Computed values

Ca2In4SO7 in R3m; r2SCAN meta-GGA; mean clamped-ion dielectric constant 4.115; n∞ (orientational average) 2.029